First-principles data

cubic TiN in Fm-3m, C bound to the Ti vacancy, C next to 1 N, host N displaced off the lattice sites by r2SCAN+rVV10 on rescaled r2SCAN geometries (remark: not checked against measurements) => binding energy E<sub>b</sub> between the vacancy and the C interstitial (zero-point vibrations omitted, positive if binding is favourable) 1.27 eV, C–vacancy binding energy (relative to interstitial C, positive for attraction, with r2SCAN ZPE correction) 1.24 eV